DFT results

baddeleyite-type HfO2, substitutional Al on the Hf site complexed with H in an interstitial position, charge -1, spin 1/2, about C1 symmetry, nucleus: Hf with 7 O at 2.05 to 2.24 Å, 3.43 Å from the atom with the most spin | r²SCAN on HSE06 geometries (remark: hardly checked against measurements for such a metal; this charge is never the stable one; the orbital term is left out, and may be large; the isotropic part lacks core polarization) | isotropic hyperfine coupling constant of ¹⁷⁷Hf 15.3 MHz | b(¹⁷⁷Hf) in A∥ = a + 2b -0.99 MHz